Calculated properties

According to DFT (PBE), TaCu3Se2S2 in Cmm2 has a mean Se–neighbor distance (4 nearest neighbors) of 2.489 angstrom.

At the DFT (PBEsol) level, Hg3Cd3Se2STe3 in Cm shows a mean Se–neighbor distance (4 nearest neighbors) of 2.688 angstrom and a mean S–neighbor distance (4 nearest neighbors) of 2.582 angstrom.

According to DFT (PBEsol), CdHgZn2Se4 in Pm has a mean Se–neighbor distance (4 nearest neighbors) of 2.546 angstrom.

According to DFT-LDA, Ge2Sb2Se3S2 in Cm has a mean Se–neighbor distance (4 nearest neighbors) of 2.763 angstrom and a mean S–neighbor distance (4 nearest neighbors) of 2.692 angstrom.